{"formula": "hydroxylated α-cristobalite SiO2(101) (single silanols, 4.9 OH/nm²)", "case": "O atom (in C7H9O3Ru; bonded to 2 O) of the adsorbed product of the step O-Ru(EtCp)* + O3 → O-Ru(EtCpO3)* (earlier: Ru(EtCp)(dmpd) binds at O-H and loses dmpd as Hdmpd; dmpd = 2,4-dimethylpentadienyl), θ = 0.61 nm⁻²", "xc": "r²SCAN ΔSCF on r²SCAN+rVV10 geometries", "remark": "its lab check passed, but had no case like this; the product may have lower forms", "O 1s CLS in the initial-state approximation, relative to the substrate peak [eV]": 2.85}